Ba2MgH6 (P-3m1) / DFT-PBEsol / median optical excitation energy: 5.580 eV
ordered B2CSe0.5S0.5 (I-4, No. 82) / DFT-r2SCAN / median optical excitation energy: 7.362 eV / ΔH_mix relative to B2CS (I-42d) and B2CSe (I-42d): 14.48 meV per atom
barium strontium copper antimonide (BaSrCuSb) (F-43m, No. 216) / DFT-HSE06 / median optical excitation energy: 1.175 eV
LaBiO2I2 (P4mm) / evGW0@r²SCAN / median optical excitation energy: 6.988 eV
ordered Sr0.25Ca0.75ZrO3 (Pm, No. 6) / DFT-r2SCAN / median optical excitation energy: 8.800 eV / ΔH_mix relative to SrZrO3 (Pnma) and CaZrO3 (Pnma): 7.044 meV per atom
BaBiCuS3 (Cmcm) / DFT-PBEsol / median optical excitation energy: 4.075 eV
CsRb2Au3As2 (C2/m) / DFT-r2SCAN / median optical excitation energy: 3.656 eV
Cu2ZnSiS2Te2 (Fmm2) / DFT-HSE06 / median optical excitation energy: 5.368 eV
Mg4Se3O (Pm-3m) / LAK / median optical excitation energy: 7.191 eV
YGe2TaO8 (I-4m2, No. 119) / DFT (LDA) / median optical excitation energy: 8.425 eV
AuAgS4 (P2/c) / DFT-PBEsol (remark: doubtful: it relaxed to a cell whose proportions differ from the given one's by over 8%) / median optical excitation energy: 1.851 eV
Li-Ti-Ir-Sn compound LiTiIrSn (F-43m, No. 216) / mBJ / median optical excitation energy: 3.157 eV
hafnium germanate (HfGeO4) (P4/nbm, No. 125) / DFT-HSE06 / median optical excitation energy: 11.42 eV
zinc hafnium nitride (ZnHfN2) (Fdd2, No. 43) / DFT-HSE06 / median optical excitation energy: 7.615 eV
Rb5AuO2Te (P4/mmm, No. 123) / DFT-r2SCAN / median optical excitation energy: 6.049 eV
iridium diphosphide (IrP2) (P21/c, No. 14) / DFT-HSE06 / median optical excitation energy: 5.411 eV
InGaO3 (Cmc21) / HSE06+D3(BJ) / median optical excitation energy: 10.61 eV
SiSbTe3 (R-3, No. 148) / HSEsol / median optical excitation energy: 2.667 eV
silver orthoarsenate (Ag3AsO4) (R3c, No. 161) / HSE12s / median optical excitation energy: 8.319 eV
triclinic ruthenium tetraphosphide / B3LYP / median optical excitation energy: 5.536 eV
ZrAuIn (F-43m) / DFT-PBEsol / median optical excitation energy: 2.175 eV
bismuth gallium aluminum nitride (BiGa2AlN4) (Ama2, No. 40) / DFT-HSE06 / median optical excitation energy: 6.683 eV
zinc-blende BP (F-43m) / LAK / median optical excitation energy: 6.690 eV
cadmium zirconium oxide (Cd2ZrO4) (P4322, No. 95) / HLE17 / median optical excitation energy: 7.845 eV
hexagonal-diamond Ge (P63/mmc) / mBJ / median optical excitation energy: 3.685 eV
K3Na3Cd3Sn2PbS12 (C2, No. 5) / TPSSh / median optical excitation energy: 6.577 eV
Cu2AlBS4 (C2) / rMS-RPBEl / median optical excitation energy: 6.366 eV
ordered SrTe2.5Se0.5 (Cmm2, No. 35) / B3LYP / median optical excitation energy: 4.258 eV
K2TeCl4I2 (I4/mmm, No. 139) / RS-DDH / median optical excitation energy: 6.828 eV
ordered Ba2Zn0.5Cd0.5AsSb (Cm, No. 8) / DFT-r2SCAN / median optical excitation energy: 3.182 eV
yttrium silver titanium sulfide (YAgTiS4) (Imma, No. 74) / DFT-HSE06 / median optical excitation energy: 4.709 eV
Se2Te (C2, No. 5) / DFT-HSE06 / median optical excitation energy: 2.309 eV